Ge(110) surface with its remaining dangling bonds terminated by H, reaction Si(SiH3)4(g) → Si(SiH3)3* + SiH3* (dissociative adsorption) at two bonded surface atoms (bare Ge and bare Ge), 1.36 nm² cell / HSE06-D3(BJ)//r²SCAN+rVV10 (remark: not checked against measurements) / reactant adsorption energy (negative if bound) -0.86 eV / reaction energy from separated reactants to product -2.21 eV
α-quartz SiO2(10-10) surface with 7.6 vicinal Si-OH groups per nm², etch step (*O)2Si(OH)2 + H2O(g) → (*O)Si(OH)3 + *OH (H2O breaking the Si-O back bond; once the site has reacted with 1 H2O), 1.31 nm² cell / RPBE//r²SCAN+rVV10 (remark: not checked against measurements) / E_ads of the reactant (negative if bound) -0.33 eV / product energy relative to the separated reactants 0.37 eV / ΔE_rxn (separated reactants → product, best site found) 0.07 eV
AlN(10-10) passivated with one NH2 group per top-layer Al and one H atom per top-layer N, reaction N-H* + Ti(NMe2)4 → N-Ti(NMe2)3* + HNMe2 (first ligand exchange), 0.93 nm² cell / rev-vdW-DF2//r²SCAN+rVV10 (remark: not checked against measurements) / E_ads before reaction (negative = bound) -0.76 eV / final-state energy with the by-product desorbed, referenced to the isolated reactants (best site found) -0.32 eV
Si0.5Ge0.5(100)-(2×1), with one Cl on each dimer atom, etch step Cl(g) → Cl (on the site's own Ge), with none of the surface's bonds parted, though Ge-Ge is stretched to 3.0 Å (the first reaction of Cl• near the Ge-Si dimer bond of (*Ge)2(*SiCl)GeCl), at a site where one Ge atom starts bonded to Cl at 2.16, Ge at 2.44, Ge at 2.45, Si at 2.47 Å, 1.22 nm² cell / r²SCAN+rVV10 (remark: not checked against measurements; one random arrangement of the alloy; without the halogen atom's spin-orbit coupling) / reactant adsorption energy before reaction (negative means binding) -0.26 eV
hydroxylated monoclinic HfO2(-111), with 2.3 terminal OH and 2.3 bridging OH per nm², reaction O-H* + Fe(iPr-amd)2 → O-Fe(iPr-amd)* + HiPr-amd (first ligand exchange; iPr-amd = N,N'-diisopropylacetamidinato), 1.31 nm² cell / ωB97M-V//r²SCAN+rVV10 (remark: not checked against measurements) / reactant adsorption energy (negative if bound) -2.27 eV / reaction energy from separated reactants to separated products -1.01 eV / best-site reaction energy including product desorption, from separated reactants to separated products (best of the sites found) -1.49 eV / E_rxn with the gaseous product still adsorbed, relative to the separated reactants -2.59 eV / desorption energy of the volatile product 1.58 eV
clean InSb(110) surface, reaction H2O(g) → OH* + H* (dissociative adsorption; OH goes to the In atom and H to the Sb atom) at two bonded surface atoms (bare In and bare Sb), 1.80 nm² cell / rev-vdW-DF2//r²SCAN+rVV10 (remark: not checked against measurements) / reactant adsorption energy (negative if bound) -0.62 eV / reaction energy from separated reactants to product 0.44 eV
bare Nb(110), etch step CF4(g) → CF (on 3 Nb) + 3 F (each on 3 Nb) (CF4 breaking its C-F bond), 1.23 nm² cell / rev-vdW-DF2//r²SCAN+rVV10 (remark: not checked against measurements) / reactant adsorption energy before reaction (negative means binding) -0.12 eV / reaction energy relative to the separated reactants -6.81 eV
bare rutile TiO2(110), reaction NH3 → NH2* + H* (dissociative adsorption), 1.15 nm² cell / HSE06-D3(BJ)//r²SCAN+rVV10 (remark: not checked against measurements; sensitive to the slab's thickness) / reactant adsorption energy (negative if bound) -1.42 eV / reaction energy from separated reactants to product -0.72 eV
NH2/NH-terminated β-Si3N4(0001) (6.0 NH2 nm⁻², 6.0 NH nm⁻²), reaction Fe(CO)5 → Fe(CO)4* + CO (neutral ligand's displacement), 1.50 nm² cell / ωB97M-V//r²SCAN+rVV10 (remark: not checked against measurements) / reactant adsorption energy (negative if bound) -0.46 eV / reaction energy from separated reactants to separated products 0.40 eV / best-site reaction energy including product desorption, from separated reactants to separated products (best of the sites found) 0.18 eV / E_rxn with the gaseous product still adsorbed, relative to the separated reactants 0.35 eV / desorption energy of the volatile product 0.05 eV
otherwise Cl-terminated Si(001)-(2×1), reaction Ga(CH3)3(g) → Ga(CH3)2* + CH3* (dissociative adsorption) at the two atoms of one dimer (bare Si and bare Si), 2.36 nm² cell / RPBE//r²SCAN+rVV10 (remark: not checked against measurements) / E_ads before reaction (negative = bound) -0.37 eV / reaction energy ΔE (separated reactants → product) -1.89 eV
pristine α-Al2O3(0001), reaction BCl3 → BCl2* + Cl* (dissociative adsorption), 1.37 nm² cell / r²SCAN+rVV10 (remark: not checked against measurements) / reactant adsorption energy (negative if bound) -2.08 eV
clean InAs(001) beta2(2x4), reaction PH2C(CH3)3(g) → PHC(CH3)3* + H* (dissociative adsorption; PHC(CH3)3 goes to the In atom and H to the As atom) at a threefold atom at the trench's edge and the dimer atom that it bears (bare In and bare As), 2.96 nm² cell / r²SCAN+rVV10 (remark: not checked against measurements) / reactant adsorption energy (negative if bound) -1.16 eV / reaction energy from separated reactants to product -0.68 eV
a-Ta2O5 surface, OH coverage 4.7 nm⁻², reaction O-AlEt2* + H2O → O-AlEt(OH)* + C2H6 (co-reactant's ligand exchange; following O-H* + AlEt3 → O-AlEt2* + C2H6; the grafted Al is bonded to one O and one OH of the surface), 1.27 nm² cell / rev-vdW-DF2//r²SCAN+rVV10 (remark: not checked against measurements; one patch of a glass that a learned potential made) / reactant adsorption energy (negative if bound) -0.75 eV / reaction energy from separated reactants to separated products -1.42 eV / E_rxn with the gaseous product still adsorbed, relative to the separated reactants -1.74 eV / desorption energy of the volatile product 0.32 eV
fluorinated (-111)-oriented slab of monoclinic ZrO2 with 18.0 × 10¹⁴ fluorine atoms per cm², ligand transfer F* + SOCl2 → Cl* + SOFCl, which hands Cl to a top Zr atom (originally bonded to 5 F and 3 O), 1.33 nm² cell / rev-vdW-DF2//r²SCAN+rVV10 (remark: not checked against measurements; the starting site has a lower form; the surface is metastable, as it has a lower form) / reactant adsorption energy before reaction (negative means binding) -0.53 eV
GaF3(01-12) at its fivefold site, ligand transfer F* + SiCl3(CH3) → Cl* + SiFCl2(CH3), which hands Cl to a top Ga atom (originally bonded to 5 F), 2.01 nm² cell / HSE06-D3(BJ)//r²SCAN+rVV10 (remark: not checked against measurements) / reactant adsorption energy before reaction (negative means binding) -0.80 eV / energy change from the separated reactants to the products as adsorbed, desorption not included -1.25 eV
bare rutile SnO2(110), etch step *SnF + HF(g) → *SnF-F + H (on 1 O) (HF splitting its H-F bond; once the site has reacted with 1 HF), 1.29 nm² cell / HSE06-D3(BJ)//r²SCAN+rVV10 (remark: not checked against measurements; sensitive to the slab's thickness) / E_ads of the reactant (negative if bound) -1.05 eV / product energy relative to the separated reactants -0.34 eV